Simulation summary

At the HSE06+SOC level, holes in Cd₂CuInS₄ in I-42m shows a Seebeck coefficient α for a doping density of 1e+18/cm³ at 600 K of 707 μV K⁻¹, a Seebeck coefficient α for a doping density of 1e+19/cm³ at 600 K of 509 μV K⁻¹, a Seebeck coefficient α for a doping density of 1e+20/cm³ at 600 K of 313 μV K⁻¹ and a Seebeck coefficient α for a doping density of 1e+21/cm³ at 600 K of 134 μV K⁻¹.
According to r2SCAN+rVV10 and r2SCAN, Al₂Te₅ in I4/m has a strongest infrared line wavenumber of 294 cm^-1, an integrated intensity of the strongest infrared absorption band of 1231 km/mol, a total intensity of the IR-active modes of 2871 km/mol and a largest ωLO among the polar modes of 335 cm^-1.
At the r2SCAN+SOC level, holes in CaO₂Sr in I4₁/amd shows a Seebeck coefficient α for a doping density of 1e+18/cm³ at room temperature of 721 μV K⁻¹, a Seebeck coefficient α for a doping density of 1e+19/cm³ at room temperature of 523 μV K⁻¹, a Seebeck coefficient α for a doping density of 1e+20/cm³ at room temperature of 330 μV K⁻¹ and a Seebeck coefficient α for a doping density of 1e+21/cm³ at room temperature of 168 μV K⁻¹.
At the HSE06+SOC level, electrons in BaLaAgTeS2 in Cmcm shows a Seebeck coefficient α for a doping density of 1e+18/cm³ at 600 K of -576 μV K⁻¹, a Seebeck coefficient α for a doping density of 1e+19/cm³ at 600 K of -378 μV K⁻¹, a Seebeck coefficient α for a doping density of 1e+20/cm³ at 600 K of -187 μV K⁻¹ and a Seebeck coefficient α for a doping density of 1e+21/cm³ at 600 K of -49 μV K⁻¹.
At the r2SCAN and r2SCAN+rVV10 level, As₂CaF₁₂ in P-4m2 shows a max. electronic part of the linear EO coefficient r of 0.39 pm/V.
According to r2SCAN+rVV10, BiCaFSe₂ in P4/nmm (at 300 K) has a median speed of heat-carrying phonons along the highest-κ direction of 1.6 km/s and a median phonon lifetime (heat-carrying modes, κ_max direction) of 4.7 ps.
According to DFT (r2SCAN), the F 1s core level of FNSi in Pmn2₁ (reference: LiF, in space group 225) has a core-level ΔEb of 2.73 eV, an initial-state CLS of 3.28 eV and a final-state contribution to the core-level shift of -0.55 eV.
At the DFT (r2SCAN) level, MgV2O6 in C2/m (at 300 K) shows an a-axis lattice thermal conductivity of a single 100 nm grain of 2.3 W/m·K, a b-axis lattice thermal conductivity of a single 100 nm grain of 4.5 W/m·K and a c-axis lattice thermal conductivity of a single 100 nm grain of 2.9 W/m·K.
At the r2SCAN+rVV10 and r2SCAN level, AgCl₆Cs₂Sb double perovskite shows a strongest infrared line wavenumber of 196 cm^-1, an integrated intensity of the strongest infrared absorption band of 2140 km/mol, a total intensity of the IR-active modes of 2473 km/mol and a largest ωLO among the polar modes of 263 cm^-1.
According to DFT (r2SCAN), B2 AlRu (at 600 K) has a 50% thermal conductivity accumulation frequency of 91 cm^-1 and a 90% thermal conductivity accumulation frequency of 141 cm^-1.
At the r2SCAN and r2SCAN+rVV10 level, In₅P₃S₃ in Pmm2 (remark: signs depend on the cell's orientation) shows an electronic term of the EO tensor element r51 of -2.99 pm/V, an electronic term of the EO tensor element r13 of -2.90 pm/V, an electronic term of the EO tensor element r23 of 2.55 pm/V, an electronic term of the EO tensor element r42 of 2.52 pm/V and an electronic term of the EO tensor element r33 of -0.47 pm/V.
According to DFT (r2SCAN), BBr₂O₃RbZn₂ in R32 (remark: without LO-TO splitting) has an ω_max(Γ) of 1257 cm^-1.
According to DFT (r2SCAN), Be₂CaN₂ in I4/mcm (at 300 K) has a 100 × F_cubic/F_harmonic at classical thermal displacements of 14, a 100 × τ_4ph⁻¹/τ_total⁻¹ for heat-carrying modes of 16 and a percent of lattice heat conduction due to interband phonon tunneling of 3.
According to DFT (r2SCAN), CoPTa₄ in P4/mcc has a ρa(300 K) of 130 μΩ cm and a resistivity ρc at room temperature of 85 μΩ cm.
According to r2SCAN+U, BiIrNiO₆ in P4₂nm (at 300 K) has a frequency at which the normalised accumulated lattice thermal conductivity for 100 nm crystallites reaches 50% of 80 cm^-1 and a frequency at which the normalised accumulated lattice thermal conductivity for 100 nm crystallites reaches 90% of 173 cm^-1.
At the r2SCAN+SOC level, D022 VAl3 in I4/mmm (remark: The undoped crystal's own electrons and holes change the coefficient by 10 μV/K or more up to 10²¹ per cm³ at 300 K, up to 10²¹ at 600 K and up to 10²¹ at 900 K, and the second set's often at heavier doping and lower temperature too. Those values hang on the overlap, and on giving electrons and holes the same relaxation time. HSE06 gives these bands no gap) shows an intrinsic electrical conductivity in the a direction divided by the relaxation time at room temperature of 24 ×10¹⁸ per Ω m s, an intrinsic electrical conductivity in the a direction divided by the relaxation time at 600 K of 32 ×10¹⁸ per Ω m s, an intrinsic electrical conductivity in the a direction divided by the relaxation time at 900 K of 40 ×10¹⁸ per Ω m s, an intrinsic σ/τ along c at room temperature of 33 ×10¹⁸ per Ω m s, an intrinsic σ/τ along c at 600 K of 42 ×10¹⁸ per Ω m s and an intrinsic σ/τ along c at 900 K of 51 ×10¹⁸ per Ω m s.